Calculated properties

AlNbO4 in Cmmm, +3% uniaxial strain along [001], other dimensions held by LDA => average distance from each atom to its closest neighbor 1.943 angstrom, minimum first-shell distance around Nb 1.954 angstrom, longest Nb bond length in the first coordination shell 1.997 angstrom
BiSbSe3 in R3m, +1% biaxial strain in the (0001) plane, other dimensions held by PBE+D3(BJ) => average distance from each atom to its closest neighbor 2.876 angstrom, minimum first-shell distance around Bi 2.867 angstrom, longest Bi bond length in the first coordination shell 3.069 angstrom
Ti2Si3C3Sn2 in P3m1, #156, on the lattice of Pb2Si3C3Sn2 by rev-vdW-DF2 => average distance from each atom to its closest neighbor 2.127 angstrom, average Ti-site bond length (first coordination sphere) 2.997 angstrom
MgAlPO5 in P2_1/c, #14, +1.12% shear strain between [010] and [001] by PBEsol => average distance from each atom to its closest neighbor 1.651 angstrom, minimum first-shell distance around P 1.538 angstrom, longest P bond length in the first coordination shell 1.548 angstrom
novgorodovaite (CaCH2O3Cl), -1.5% biaxial strain in the (001) plane, other dimensions held by r²SCAN => average distance from each atom to its closest neighbor 1.403 angstrom, minimum first-shell distance around Ca 2.406 angstrom, longest Ca bond length in the first coordination shell 2.469 angstrom
Fe2CoMn in P4/mmm, #123, on the lattice of Fe2CoPd by PBEsol => average distance from each atom to its closest neighbor 2.501 angstrom, mean Mn-site bond distance (CN = 12) 2.629 angstrom
TaVO5 in Pmn21, +3% biaxial strain in the (100) plane, other dimensions held by PBE => average distance from each atom to its closest neighbor 1.788 angstrom, minimum first-shell distance around Ta 1.811 angstrom, longest Ta bond length in the first coordination shell 2.291 angstrom
ZrSnSe4 in P-3m1, #164, +2.4% biaxial strain in the (0001) plane, other dimensions held by PBE+D3(BJ) => average distance from each atom to its closest neighbor 2.726 angstrom, minimum first-shell distance around Se 2.712 angstrom, longest Se bond length in the first coordination shell 2.740 angstrom
ordered Hf0.75Ti0.25N in Pm-3m, #221, +3% biaxial strain in the (001) plane, other dimensions held by r²SCAN => average distance from each atom to its closest neighbor 2.230 angstrom, minimum first-shell distance around Hf 2.230 angstrom, longest Hf bond length in the first coordination shell 2.297 angstrom
FeSi-type CoSi, +1.5% shear strain between [001] and [110] by PBE => average distance from each atom to its closest neighbor 2.316 angstrom, minimum first-shell distance around Co 2.303 angstrom, longest Co bond length in the first coordination shell 2.749 angstrom
W2MoGeSi5 in Cm, #8, +3% uniaxial strain along [001], other dimensions held by PBE => average distance from each atom to its closest neighbor 2.620 angstrom, minimum first-shell distance around Ge 2.615 angstrom, longest Ge bond length in the first coordination shell 2.728 angstrom
BiSbS3, free-standing 2D crystal, +0.75% uniaxial strain in its plane, at right angles to a shortest lattice vector by PBEsol => average distance from each atom to its closest neighbor 2.725 angstrom, thickness between the outermost atoms 6.515 angstrom, minimum first-shell distance around Bi 2.712 angstrom, longest Bi bond length in the first coordination shell 2.950 angstrom, in-plane lateral strain -0.201 %
trigonal Te in P3221, -2.25% biaxial strain in the (0001) plane, other dimensions held by PBE+D3(BJ) => average distance from each atom to its closest neighbor 2.921 angstrom, minimum first-shell distance around Te 2.921 angstrom, longest Te bond length in the first coordination shell 2.921 angstrom
SiO2 in P6_222, #180, +1% uniaxial strain along [0001], other dimensions held by r²SCAN => average distance from each atom to its closest neighbor 1.613 angstrom, minimum first-shell distance around O 1.613 angstrom, longest O bond length in the first coordination shell 1.613 angstrom
Ti3C2F in P-4m2, #115, +2.25% shear strain between [100] and [001] by PBEsol => average distance from each atom to its closest neighbor 2.149 angstrom, minimum first-shell distance around C 2.118 angstrom, longest C bond length in the first coordination shell 2.203 angstrom
AgCuAs2S2 in Pmn2_1, #31, +1% biaxial strain in the (001) plane, other dimensions held by PBE => average distance from each atom to its closest neighbor 2.337 angstrom, minimum first-shell distance around S 2.257 angstrom, longest S bond length in the first coordination shell 2.555 angstrom
rock-salt SnSb in Fm-3m, #225, +1% uniaxial strain along [001], other dimensions held by r²SCAN => average distance from each atom to its closest neighbor 3.070 angstrom, minimum first-shell distance around Sb 3.070 angstrom, longest Sb bond length in the first coordination shell 3.100 angstrom
HfSnS3Se in P3m1, #156, +2.4% uniaxial strain along [1-100], other dimensions held by rev-vdW-DF2 => average distance from each atom to its closest neighbor 2.594 angstrom, minimum first-shell distance around S 2.552 angstrom, longest S bond length in the first coordination shell 2.628 angstrom
PdMoTe4 in P2/m, #10, on the lattice of PtMoTe4 by r²SCAN+rVV10 => average distance from each atom to its closest neighbor 2.708 angstrom, mean Pd-site bond distance (CN = 6) 2.730 angstrom
Y2ZrO5 in Pnma, #62, +3% uniaxial strain along [001], other dimensions held by PBEsol => average distance from each atom to its closest neighbor 2.129 angstrom, minimum first-shell distance around O 1.954 angstrom, longest O bond length in the first coordination shell 2.434 angstrom
CoPdSi2 in P2_1/m, #11, +3.6% shear strain between [100] and [010] by PBE => average distance from each atom to its closest neighbor 2.317 angstrom, minimum first-shell distance around Pd 2.428 angstrom, longest Pd bond length in the first coordination shell 2.904 angstrom
Mg2SiGeO6 in Cm, +1.12% shear strain between [010] and [100] by PBEsol => average distance from each atom to its closest neighbor 1.816 angstrom, minimum first-shell distance around Si 1.634 angstrom, longest Si bond length in the first coordination shell 1.634 angstrom
AlNbTe4 in I222, +2.25% shear strain between [010] and [001] by rev-vdW-DF2 => average distance from each atom to its closest neighbor 2.639 angstrom, minimum first-shell distance around Nb 2.633 angstrom, longest Nb bond length in the first coordination shell 2.636 angstrom
TiSn3S8, free-standing 2D crystal, on the lattice of ZrSn3S8 by r²SCAN => average distance from each atom to its closest neighbor 2.534 angstrom, thickness between the outermost atoms 2.909 angstrom, mean Ti-site bond distance (CN = 6) 2.483 angstrom